Calculated properties

Q: What does MACE-MPA-0+D3(BJ) (machine-learned potential) give for orthorhombic Ba$_2$SrO$_3$ (Immm)?
A: The B$_0$ is 75 GPa.

Q: What does DFT-PBEsol give for monoclinic Cu$_2$In$_2$STe$_3$ (C2)?
A: The B$_0$ is 56 GPa.

Q: What does Stillinger-Weber (force field) give for rhombohedral Cd$_3$HgS$_2$Se$_2$ (R3m)?
A: The B$_0$ is 57 GPa.

Q: What does SevenNet-0 (machine-learned potential) give for Al3Ga5Si4O20 (P1)?
A: The B$_0$ is 92 GPa.

Task: estimate the PET-MAD-S 1.6+D3(BJ) (machine-learned potential) result for triclinic Cs$_3$GaF$_6$ (P$\bar{1}$).
Answer: B$_0$ 38 GPa

Task: estimate the DFT-PBEsol result for hexagonal ScPtNiGa (P$\bar{6}$m2).
Answer: B$_0$ 149 GPa

Task: estimate the DFT-r2SCAN result for NbVW2 (Fm-3m).
Answer: B$_0$ 249 GPa

Task: estimate the PET-OMAD-S (machine-learned potential) result for tetragonal Zr$_2$AgAl (P4/mmm).
Answer: B$_0$ 101 GPa

Task: estimate the rVV10 result for rhombohedral MgAsSe$_3$ (R$\bar{3}$).
Answer: B$_0$ 29 GPa

Task: estimate the DFT-PBEsol result for cubic In$_4$Ni$_4$BiSb$_3$ (P$\bar{4}$3m).
Answer: B$_0$ 92 GPa

Q: What does DFT-PBEsol give for trigonal Sc$_3$AsS$_2$ (P$\bar{3}$m1)?
A: The B$_0$ is 102 GPa.

Task: estimate the SevenNet-0 (machine-learned potential) result for CaFe2Al3 (P4/mmm).
Answer: B$_0$ 92 GPa

Task: estimate the DFT-PBEsol result for rhombohedral KNa$_2$Au$_3$SbP (R3m).
Answer: B$_0$ 32 GPa

Task: estimate the MACE-MPA-0 (machine-learned potential) result for ScTiPtGa (P4mm).
Answer: B$_0$ 109 GPa

Q: What does SevenNet-0 (machine-learned potential) give for monoclinic Cd$_2$Zn$_2$TeS$_3$ (Cm)?
A: The B$_0$ is 52 GPa.

Q: What does DFT (LDA) give for trigonal NbBrCl (P3m1)?
A: The B$_0$ is 49 GPa.

Task: estimate the DFT-PBEsol result for orthorhombic VIrO$_4$ (Cmmm).
Answer: B$_0$ 275 GPa

Task: estimate the DFT-r2SCAN result for TaWRu4 (Cmmm).
Answer: B$_0$ 262 GPa

Q: What does PET-OMat-S (machine-learned potential) give for monoclinic In$_2$Ga$_2$N$_3$Sb (Pm)?
A: The B$_0$ is 89 GPa.

Task: estimate the DFT-PBEsol result for trigonal Sr$_3$As$_2$ (P$\bar{3}$m1).
Answer: B$_0$ 36 GPa

Task: estimate the DFT-PBEsol result for LaY2Cd (P4/mmm).
Answer: B$_0$ 39 GPa

Task: estimate the EAM (force field) result for cubic TiCo$_4$Pt (F$\bar{4}$3m).
Answer: B$_0$ 205 GPa

Task: estimate the DFT-PBEsol result for orthorhombic Sc$_5$InN$_6$ (Pmmm).
Answer: B$_0$ 207 GPa

Q: What does DFT-PBEsol give for orthorhombic Y$_2$ScAlN$_4$ (Pmmm)?
A: The B$_0$ is 187 GPa.